Calculations on a B substitutional on Si (B_Si) in zincblende SiC (3C polytype, charge 0, spin 1/2, about C3v symmetry, nucleus: Si with 4 C at 1.89 Å, 4.65 Å from the atom with the most spin, mean of 3 alike) with DD-PBE0 on HSE06 geometries (remark: the isotropic part lacks core polarization) yield an A_iso(²⁹Si) of -2.00 MHz and an A_dip(²⁹Si) (A∥ = A_iso + 2A_dip) of -1.04 MHz.
Calculations on the etch reaction ZrF4(s) + 2 NH3(g) → ZrF4(NH3)2(g) of periodic bulk crystal of ZrF₄ (space group C2/c) with rev-vdW-DF2//r²SCAN+rVV10 (remark: only r2SCAN+rVV10 has a lab check's verdict) yield a ΔE_rxn per atom removed (overall reaction) of 0.21 eV.